- W2MnSe4Te2 in P3m1: r2SCAN+rVV10 (remark: not the ground state) D(E) averaged from about 0.2 eV below to about 0.2 eV above E_F 0.151 states/eV per atom, spin polarisation near the Fermi level 54.84 %, maximum site-projected spin moment 3.422 μB